Calculated properties

BiCo2Sc5 (P4/mmm) | DFT (r2SCAN) | largest local moment: 1.38 Bohr magnetons | saturation magnetic polarisation Js: 0.22 T | magnitude of the spin polarization at the Fermi level: 45 % | min(E_non-FM) − EFM: 28 meV per magnetic atom
Rh on a BP(110) substrate | r2SCAN with HSE06 band edges (remark: this method failed a lab check: a barrier's change between two contacts on one III–V crystal; this method failed a lab check: a barrier's change between two nitrides or other such compounds on Si or Ge) | Schottky barrier Φn: 1.48 eV | Schottky barrier Φp: 0.464 eV
tetragonal CuAl2(110)/trigonal GaAsO4(0001) stack | r2SCAN+rVV10 (remark: this method failed a lab check: work of separation) | work of separation: 2.10 J/m²
Fm-3m CoSi2(111) on Fm-3m Cu(111) | r2SCAN+rVV10 | work of separation: 3.15 J/m² | minimum distance across the interface d_min: 2.20 Å | work function difference (CoSi2 minus Cu): 0.296 eV
tetragonal zirconia-type ZrO2(001)–Ta(110) interface | r2SCAN+rVV10 | interfacial spacing d: 1.35 Å
fluorite-type PtIn2(111)/cubic ZnS(111)A stack, fit 3 | r2SCAN+rVV10 | minimum distance across the interface d_min: 2.73 Å | interfacial dipole energy: -0.227 eV
tetragonal MgF2(101)/monoclinic SrGa4O7(100) junction | r2SCAN+rVV10 with HSE06 band edges | ΔEv (MgF2 relative to SrGa4O7): -2.75 eV | ΔEc (MgF2 relative to SrGa4O7): 2.51 eV
P-3m1 MgI2(0001) on P42/mnm TiO2(100) | r2SCAN+rVV10 | work of separation: 0.179 J/m² | minimum distance across the interface d_min: 3.26 Å | interfacial dipole energy: -0.0608 eV
tetragonal WSi2(110)/tetragonal Si3Ge(110) [diamond structure (100)] stack | r2SCAN+rVV10 | minimum distance across the interface d_min: 2.42 Å | interfacial dipole energy: -0.270 eV
bcc Na(111)/rhombohedral PdCoO2(0001) stack, fit 4 | r2SCAN+rVV10 | work of separation: 3.71 J/m² | minimum distance across the interface d_min: 2.13 Å | work function difference (Na minus PdCoO2): -5.24 eV
Pnna SnWO4(010) on C2/c Nb2O5(100) | r2SCAN+rVV10 | work of separation: 0.568 J/m² | minimum distance across the interface d_min: 2.34 Å
amorphous Ga0.8Zr0.2O1.6/GaN heterojunction | r2SCAN with hybrid band edges (remark: a learned potential made the glass) | ΔEv (GaN relative to Ga0.8Zr0.2O1.6): 1.28 eV
monoclinic HfO2(10-1) with a fluorite-type NiSi2(111) overlayer | r2SCAN+rVV10 with HSE06 band edges (remark: this method failed a lab check: a barrier's change between two metals on one substrate) | Schottky barrier Φn: 1.98 eV | Schottky barrier Φp: 3.68 eV
cubic CdS(110)/rhombohedral NaInS2(10-14) junction | r2SCAN+rVV10 with HSE06 band edges | ΔEv (CdS relative to NaInS2): 0.363 eV | ΔEc (CdS relative to NaInS2): -0.331 eV
trigonal HfSe2(0001)/trigonal HfS2(0001) stack | r2SCAN+rVV10 | work of separation: 0.330 J/m² | minimum distance across the interface d_min: 3.67 Å | interfacial dipole energy: 0.0267 eV
Fm-3m KF(100) on Ima2 Ca2Ga2O5(110) | r2SCAN+rVV10 with HSE06 band edges | ΔEv (KF relative to Ca2Ga2O5): -2.92 eV | ΔEc (KF relative to Ca2Ga2O5): 1.48 eV
HfOS (hafnium oxysulfide) (P213) | TASK | computed bandgap energy: 3.9 eV
bilayer TaNi2Te2 | r2SCAN+rVV10 | normal stiffness Kn: 49.2 GPa/nm | interfacial shear stiffness: 16.5 GPa/nm | vertical distance between the layers' facing surface atoms: 3.28 Å
rock-salt NaI(100)/tetragonal SrO2(001) junction | r2SCAN+rVV10 with HSE06 band edges | ΔEv (NaI relative to SrO2): 0.140 eV | ΔEc (NaI relative to SrO2): -0.0959 eV
Fd-3m Ge(110) on P42/mnm Bi2MgO6(110) | r2SCAN+rVV10 | work of separation: 2.67 J/m² | minimum distance across the interface d_min: 1.70 Å | interfacial dipole energy: -2.49 eV
As2Mn2Na2O2Ti (I4/mmm) | DFT (r2SCAN) | computed bandgap energy: 0.4 eV
Be3Ir/amorphous HfO2 interface | DFT (r2SCAN) (remark: a learned potential made the glass; this method failed a lab check: effective work function on HfO₂) | effective work function (EWF): 3.62 eV
Mo2N(001)–Cu(111) interface | r2SCAN+rVV10 | work of separation: 3.00 J/m² | adhesion work (no more than twice the surface energy of the metal): 3.00 J/m² | contact angle: 51.7 degrees | interfacial spacing d: 2.26 Å
Cmcm Hf3AlN(001) on P63mc GaN(0001)A, fit 3 | r2SCAN+rVV10 | minimum distance across the interface d_min: 1.99 Å | interfacial dipole energy: -1.19 eV
cubic SrS(100)/tetragonal MgSiAs2(001) junction, fit 2 | r2SCAN+rVV10 with HSE06 band edges | ΔEv (SrS relative to MgSiAs2): -1.50 eV | ΔEc (SrS relative to MgSiAs2): 0.159 eV
P63mc CdSe(0001)A on P-3m1 BaMg2P2(0001) | r2SCAN+rVV10 with HSE06 band edges | ΔEv (CdSe relative to BaMg2P2): -0.475 eV | ΔEc (CdSe relative to BaMg2P2): -0.774 eV
hexagonal WS2(0001)/cubic AlAs(110) stack | r2SCAN+rVV10 | work of separation: 0.245 J/m² | minimum distance across the interface d_min: 3.47 Å | interfacial dipole energy: 0.0543 eV
hexagonal Zn(10-10)/cubic CaS(100) stack | r2SCAN+rVV10 (remark: this method failed a lab check: work of separation) | work of separation: 0.639 J/m²
vacancy-ordered double perovskite Cs2ZrCl6(111)/cubic Cs2TeCl6(111) stack | r2SCAN+rVV10 | work of separation: 0.311 J/m² | minimum distance across the interface d_min: 3.66 Å | interfacial dipole energy: 0.0417 eV
δ-tungsten mononitride (P-6m2) | DFT (r2SCAN) | formation energy: -0.2 eV per atom [expt.: formation enthalpy -24.5 kJ/mol (δ, WC-type, 298 K)]
P63/mmc Hf(0001) on Fm-3m Na2S(111) | r2SCAN+rVV10 (remark: this method failed a lab check: work of separation) | work of separation: 0.752 J/m²
hexagonal AlN(11-20)/monoclinic Nb2O5(100) stack | r2SCAN+rVV10 | work of separation: 2.65 J/m² | minimum distance across the interface d_min: 1.81 Å | interfacial dipole energy: -1.23 eV